Compound	Case	Functional	net unpaired spin on all magnesium atoms combined [electrons]	net unpaired spin on all nitrogen atoms combined [electrons]	net unpaired spin on all oxygen atoms combined [electrons]
B1 MgO	Mg-site vacancy adjacent to N at the O position, charge state +1, S = 1, approximately Cs symmetry	PBEsol on HSE06 geometries	0.09	1.28	0.62